La3Ni2IrO9 [C2/c] / a test of r2SCAN+U's magnetic order (no splitting calculated) (remark: not an altermagnet, but too close in energy to one to be ranked) / HSE06 mean altermagnetic band splitting: 0.000 eV